trigonal Ca₂ScS₃ (P3̄m1, #164)
functional: r2SCAN
permittivity at 633 nm (ε1): 0.37
permittivity at 633 nm (ε2): 1.4